Simulation summary

At the AM05 level, CuTi in Cmcm (on the lattice of CuZr) shows a mean density of states in a window of roughly ±0.2 eV centred on EF of 1.606 states/eV per atom.

According to LAK, Hf4CN2 in I4/mmm, no. 139 has a mean density of states in a window of roughly ±0.2 eV centred on EF of 0.417 states/eV per atom.

At the DFT (LDA) level, NiPd in R-3m, no. 166 shows a mean density of states in a window of roughly ±0.2 eV centred on EF of 1.762 states/eV per atom, a mean Fermi speed of 2.680 10⁵ m/s, a spin polarisation near the Fermi level of -73.90 % and a highest spin magnetic moment among all atomic sites of 0.785 Bohr magnetons.

According to DFT (r2SCAN), HfZrVS6 in P3m1, no. 156 has a mean density of states in a window of roughly ±0.2 eV centred on EF of 0.496 states/eV per atom, a spin polarisation near the Fermi level of 33.10 % and a highest spin magnetic moment among all atomic sites of 1.844 Bohr magnetons.

At the optB88-vdW level, TaWSSe3 in P3m1 (-0.75% biaxial strain in the (0001) plane) shows a mean density of states in a window of roughly ±0.2 eV centred on EF of 0.435 states/eV per atom, an E(ε) − E(0) of 1.708 meV atom⁻¹ and a mean in-plane stress (negative in compression) of -1.721 GPa.

At the r2SCAN+rVV10 level, In2B3N3As2 in R3m, no. 160 (at 6 gigapascals) (remark: doubtful) shows a mean density of states in a window of roughly ±0.2 eV centred on EF of 0.142 states/eV per atom.

At the revPBE level, ThCr2Si2-type LaCo2Si2 shows a mean density of states in a window of roughly ±0.2 eV centred on EF of 0.818 states/eV per atom.

At the DFT (r2SCAN) level, Pd3Ge2 in P-6m2, no. 187 shows a mean density of states in a window of roughly ±0.2 eV centred on EF of 0.466 states/eV per atom.

According to DFT-PBEsol, Mn6PtNi in P4/mmm, no. 123 has a mean density of states in a window of roughly ±0.2 eV centred on EF of 1.263 states/eV per atom, a spin polarisation near the Fermi level of 9.09 % and a highest spin magnetic moment among all atomic sites of 1.300 Bohr magnetons.

At the DFT-PBE level, Cu7Ni in Fm-3m shows a mean density of states in a window of roughly ±0.2 eV centred on EF of 0.318 states/eV per atom.

According to DFT-PBE, ordered W0.5Mo0.5Co3 in P-6m2, no. 187 (at 2.5 gigapascals) has a mean density of states in a window of roughly ±0.2 eV centred on EF of 0.700 states/eV per atom, a spin polarisation near the Fermi level of -6.70 % and a highest spin magnetic moment among all atomic sites of 0.321 Bohr magnetons.

At the DFT (LDA) level, CdSnP2 in R3m, no. 160 (-2.4% strain along the [1-100] axis, no transverse cell relaxation) shows a mean density of states in a window of roughly ±0.2 eV centred on EF of 0.135 states/eV per atom, an E(ε) − E(0) of 4.271 meV atom⁻¹ and an applied uniaxial stress (σ > 0 for tension) of -2.372 GPa.

At the rev-vdW-DF2 level, AlB4As5 in R3m, no. 160 shows a mean density of states in a window of roughly ±0.2 eV centred on EF of 0.061 states/eV per atom.

According to revPBE, NiCdPb8 in C222 (on the lattice of NiCdSn8) has a mean density of states in a window of roughly ±0.2 eV centred on EF of 0.506 states/eV per atom.

At the RPBE level, LiRuIn2 in Fm-3m shows a mean density of states in a window of roughly ±0.2 eV centred on EF of 0.509 states/eV per atom and a mean Fermi speed of 6.325 10⁵ m/s.

At the RPBE level, Cu3Ag3Sn2 in P4mm (remark: doubtful) shows a mean density of states in a window of roughly ±0.2 eV centred on EF of 0.323 states/eV per atom.

At the WC level, W2CSi in R-3m, no. 166 (at 3 gigapascals) shows a mean density of states in a window of roughly ±0.2 eV centred on EF of 0.538 states/eV per atom and a mean Fermi speed of 5.088 10⁵ m/s.

According to DFT-PBEsol, FeCo2 in P-6m2, no. 187 (at 4 gigapascals) (remark: doubtful) has a mean density of states in a window of roughly ±0.2 eV centred on EF of 1.302 states/eV per atom and a spin polarisation near the Fermi level of -9.24 %.

According to DFT-PBE, RbC8 in P6/mmm (+1.5% biaxial strain in the (0001) plane) has a mean density of states in a window of roughly ±0.2 eV centred on EF of 0.246 states/eV per atom, an E(ε) − E(0) of 11.61 meV atom⁻¹ and a mean in-plane stress (negative in compression) of 8.717 GPa.

According to DFT (r2SCAN), Sc6GaTe2 in P-62m, no. 189 has a mean density of states in a window of roughly ±0.2 eV centred on EF of 1.002 states/eV per atom.

At the PBEsol+SOC level, a nanosheet of HgSiCSe (biaxially strained in plane by +1.5%) shows a mean density of states in a window of roughly ±0.2 eV centred on EF of 0.405 states/eV per atom.

According to DFT (r2SCAN), GaBPAs in P3m1 (-1.6% biaxial strain in the (0001) plane) has a mean density of states in a window of roughly ±0.2 eV centred on EF of 0.056 states/eV per atom, an E(ε) − E(0) of 6.598 meV atom⁻¹ and a mean in-plane stress (negative in compression) of -3.902 GPa.

According to DFT-PBE, TiTa in Cmmm, no. 65 has a mean density of states in a window of roughly ±0.2 eV centred on EF of 1.821 states/eV per atom, a mean Fermi speed of 3.463 10⁵ m/s and an energy difference ΔE with respect to the P-6m2 phase of -84.35 meV atom⁻¹.

According to DFT (LDA), Sn2SSe3 in P3m1 has a mean density of states in a window of roughly ±0.2 eV centred on EF of 0.430 states/eV per atom.